Calculated properties

[PET-MAD-S 1.6 (machine-learned potential)] Zn2Th in P6/mmm, +2.4% shear strain between [1-100] and [11-20] (remark: without LO-TO splitting): highest zone-center phonon = 177 cm⁻¹